r2SCAN gives cubic ZrMnNi2 (Fm-3m, No. 225) a cell volume per atom of 14.4 Å3/atom.
r2SCAN gives tetragonal K2MnP (P4/nmm, No. 129) a cell volume per atom of 38.4 Å3/atom.